[HSE06] SnSe2, neutral Sn vacancy in a sheet, under +1.5% of biaxial strain in its plane, 36-atom cell: electron affinity (EA) = 5.1 eV
[WC] CrCo2Al (Fm-3m, No. 225), (110)-oriented surface, d_slab = 6.0 Å (remark: doubtful: it includes the strain energy of another functional's geometry): γ_surf = 2.7 J m-2